CsV2O4(IO3)3 (Ima2) was studied in r2SCAN, where its ⟨V<sub>Bader</sub>⟩(Cs) equals 35.9 Å³, its ⟨V<sub>Bader</sub>⟩(V) equals 6.5 Å³, its ⟨V<sub>Bader</sub>⟩(I) equals 15.3 Å³ and its ⟨V<sub>Bader</sub>⟩(O) equals 15.2 Å³. Within r2SCAN+rVV10, NH4GaF4 (I4/mcm) is found to have a ⟨V<sub>Bader</sub>⟩(N) of 13.9 Å³, a ⟨V<sub>Bader</sub>⟩(H) of 2.6 Å³, a ⟨V<sub>Bader</sub>⟩(Ga) of 6.4 Å³ and a ⟨V<sub>Bader</sub>⟩(F) of 13.8 Å³. Within r2SCAN, tetragonal CaNi<sub>2</sub>Si<sub>2</sub> (No. 129) is found to have a ⟨V<sub>Bader</sub>⟩(Ca) of 12.3 Å³, a ⟨V<sub>Bader</sub>⟩(Ni) of 15.3 Å³ and a ⟨V<sub>Bader</sub>⟩(Si) of 15.9 Å³. monoclinic Ba<sub>3</sub>Ga<sub>2</sub>Te<sub>6</sub> (No. 15) was studied in r2SCAN+rVV10, where its ⟨V<sub>Bader</sub>⟩(Ba) equals 29.9 Å³, its ⟨V<sub>Bader</sub>⟩(Ga) equals 16.9 Å³ and its ⟨V<sub>Bader</sub>⟩(Te) equals 46.4 Å³. monoclinic Er<sub>2</sub>OS<sub>2</sub> (No. 14) was studied in r2SCAN, where its ⟨V<sub>Bader</sub>⟩(Er) equals 14.0 Å³, its ⟨V<sub>Bader</sub>⟩(O) equals 12.6 Å³ and its ⟨V<sub>Bader</sub>⟩(S) equals 26.3 Å³. Within r2SCAN, tetragonal CsK<sub>2</sub>PdF<sub>5</sub> (No. 127) is found to have a ⟨V<sub>Bader</sub>⟩(Cs) of 33.3 Å³, a ⟨V<sub>Bader</sub>⟩(K) of 18.4 Å³, a ⟨V<sub>Bader</sub>⟩(Pd) of 19.2 Å³ and a ⟨V<sub>Bader</sub>⟩(F) of 15.4 Å³. Within r2SCAN+rVV10, triclinic C<sub>10</sub>H<sub>10</sub>O<sub>6</sub> (No. 2) is found to have a ⟨V<sub>Bader</sub>⟩(C) of 8.3 Å³, a ⟨V<sub>Bader</sub>⟩(H) of 5.0 Å³ and a ⟨V<sub>Bader</sub>⟩(O) of 15.1 Å³. Within r2SCAN, AgSnAsS4 (Imma) is found to have a ⟨V<sub>Bader</sub>⟩(Ag) of 22.2 Å³, a ⟨V<sub>Bader</sub>⟩(Sn) of 15.0 Å³, a ⟨V<sub>Bader</sub>⟩(As) of 16.0 Å³ and a ⟨V<sub>Bader</sub>⟩(S) of 25.5 Å³. triclinic C<sub>13</sub>H<sub>14</sub>N<sub>2</sub>O<sub>6</sub> (No. 1) was studied in r2SCAN+rVV10, where its ⟨V<sub>Bader</sub>⟩(C) equals 8.4 Å³, its ⟨V<sub>Bader</sub>⟩(H) equals 5.6 Å³, its ⟨V<sub>Bader</sub>⟩(O) equals 16.3 Å³ and its ⟨V<sub>Bader</sub>⟩(N) equals 12.8 Å³. Within r2SCAN+rVV10, cubic Fr<sub>2</sub>LiLaI<sub>6</sub> (No. 225) is found to have a ⟨V<sub>Bader</sub>⟩(Fr) of 48.1 Å³, a ⟨V<sub>Bader</sub>⟩(Li) of 4.1 Å³, a ⟨V<sub>Bader</sub>⟩(La) of 22.4 Å³ and a ⟨V<sub>Bader</sub>⟩(I) of 53.5 Å³. B11 ZrAg (No. 129) was studied in r2SCAN, where its ⟨V<sub>Bader</sub>⟩(Zr) equals 19.0 Å³ and its ⟨V<sub>Bader</sub>⟩(Ag) equals 21.0 Å³. Within r2SCAN, monoclinic Pd<sub>8</sub>Sb<sub>2</sub>S (No. 12) is found to have a ⟨V<sub>Bader</sub>⟩(Pd) of 16.4 Å³, a ⟨V<sub>Bader</sub>⟩(Sb) of 17.1 Å³ and a ⟨V<sub>Bader</sub>⟩(S) of 14.0 Å³. Within r2SCAN, orthorhombic La<sub>3</sub>NiGe<sub>2</sub> (No. 62) is found to have a ⟨V<sub>Bader</sub>⟩(La) of 25.5 Å³, a ⟨V<sub>Bader</sub>⟩(Ni) of 19.0 Å³ and a ⟨V<sub>Bader</sub>⟩(Ge) of 31.2 Å³. tetragonal CaCuPdF<sub>6</sub> (No. 102) was studied in r2SCAN+U, where its ⟨V<sub>Bader</sub>⟩(Ca) equals 11.7 Å³, its ⟨V<sub>Bader</sub>⟩(Cu) equals 9.0 Å³, its ⟨V<sub>Bader</sub>⟩(Pd) equals 15.1 Å³ and its ⟨V<sub>Bader</sub>⟩(F) equals 14.4 Å³. triclinic C<sub>8</sub>H<sub>9</sub>NO<sub>9</sub>Zn (No. 2) was studied in r2SCAN+rVV10, where its ⟨V<sub>Bader</sub>⟩(N) equals 6.7 Å³, its ⟨V<sub>Bader</sub>⟩(H) equals 3.2 Å³, its ⟨V<sub>Bader</sub>⟩(Zn) equals 8.7 Å³, its ⟨V<sub>Bader</sub>⟩(C) equals 8.9 Å³ and its ⟨V<sub>Bader</sub>⟩(O) equals 15.3 Å³. Within r2SCAN+rVV10, Tl5Te2At (I4/mcm) is found to have a ⟨V<sub>Bader</sub>⟩(Tl) of 31.1 Å³, a ⟨V<sub>Bader</sub>⟩(Te) of 39.2 Å³ and a ⟨V<sub>Bader</sub>⟩(At) of 45.0 Å³.